First-principles data

DFT-PBEsol run on InGaB2P4 in C2, Amm2 order finished: calculated band gap = 0.00 eV
TASK run on ordered In0.5Al0.5Te in R3m finished: calculated band gap = 0.00 eV
WC run on ZrAu5Ag2 in I4/mmm finished: calculated band gap = 0.00 eV
BEEF-vdW run on InNbO4 in Cc finished: calculated band gap = 2.90 eV
DFT-r2SCAN run on ZrTa5B6 in C2/m, -2% biaxial strain in the (001) plane finished: calculated band gap = 0.00 eV
GW (G0W0 from PBE) run on PdSBr in C2/m finished: calculated band gap = 1.40 eV
HISS run on CO2-III in Cmce, at 4 GPa finished: calculated band gap = 9.55 eV
PBE0 run on CdSe in P42/mnm, +3% biaxial strain in the (100) plane finished: calculated band gap = 1.95 eV [experiment: CdSe (phase not stated): band gap 1.7 eV (n-type electrode)]